compound	space group	method	computed band gap [eV]
TlGaAl₃O₈	Cm	r2SCAN	0.0